First-principles data

We ran GGA-PBE on Ba₂ZrTiO₆ (space group P4/mmm, No. 123) ((001) in-plane biaxial strain of +1%) (remark: doubtful) and found that its directional harmonic mean hole mass ⟨1/m_h*⟩⁻¹ is 1.329 m_0.

We ran GGA-PBEsol on titanium dioxide (anatase) ((001) in-plane biaxial strain of +1.2%) and found that its directional harmonic mean hole mass ⟨1/m_h*⟩⁻¹ is 1.388 m_0, its E_strain is 2.792 meV per atom and its mean in-plane stress σ_∥ (positive = tensile) is 3.490 GPa. Experimentally, unstrained TiO2 (anatase, I41/amd) has a hole mass of 0.8 m_e.

When ScCu2InO4 (space group P-3m1) is calculated with GLLB-SC, the directional harmonic mean hole mass ⟨1/m_h*⟩⁻¹ is 2.873 m_0.

We ran GGA-PBEsol on NdOBr (neodymium oxybromide) (space group Cmme, No. 67) (-0.75% axial strain in the [100] direction) (remark: doubtful: the gap is so narrow that the bands may be inverted) and found that its directional harmonic mean hole mass ⟨1/m_h*⟩⁻¹ is 8.337 m_0.